First-principles data

wurtzite MgS in P63mc, (10-10) surface, 10.5 Å film; LDA; calculated band gap Eg: 3.16 eV